{"formula": "GaAlN2", "sg": "P3m1, #156", "xc": "PBEsol+D3", "volume [Å³/atom]": 10.9}
{"formula": "RuAsP", "sg": "Pmn21", "case": "-1.5% uniaxial strain along [001]", "xc": "DFT (PBE)", "volume [Å³/atom]": 15.8}
{"formula": "half-Heusler ScNiBi", "sg": "F-43m", "xc": "DFT (PBEsol)", "volume [Å³/atom]": 19.5}
{"formula": "YCrO3", "sg": "Pnma, #62", "case": "biaxially strained by +2% in the (100) plane", "xc": "DFT (PBE)", "remark": "not the ground state", "volume [Å³/atom]": 11.4}
{"formula": "MgZn2O3", "sg": "C222_1, #20", "xc": "SevenNet-0 (machine-learned potential)", "volume [Å³/atom]": 12.4}
{"formula": "ZrSSe", "sg": "P-6m2, #187", "xc": "PBE+D3(BJ)", "volume [Å³/atom]": 22.8}
{"formula": "Mg2ZnO3", "sg": "P-3m1, #164", "case": "-2% [0001] uniaxial strain", "xc": "SevenNet-0 (machine-learned potential)", "volume [Å³/atom]": 9.7}
{"formula": "ZrGe2SiO8", "sg": "Pmmm, #47", "xc": "DFT (PBE)", "volume [Å³/atom]": 10.2}
{"formula": "Mo2SSe3", "sg": "P-3m1, #164", "xc": "GFN1-xTB (tight binding)", "remark": "doubtful: it relaxed to a cell whose proportions differ from the given one's by over 8%", "volume [Å³/atom]": 19.6}
{"formula": "RhCo11", "sg": "Pmm2, #25", "case": "biaxially strained by +1.5% in the (100) plane", "xc": "DFT (PBEsol)", "volume [Å³/atom]": 10.9}
{"formula": "TiSn2S3Se3", "sg": "P3m1, #156", "case": "biaxially strained by -2.25% in the (0001) plane", "xc": "PBE+D3(BJ)", "volume [Å³/atom]": 22.0}
{"formula": "SiSn", "sg": "Cm, #8", "case": "biaxially strained by +2% in the (100) plane", "xc": "DFT (PBEsol)", "volume [Å³/atom]": 27.6}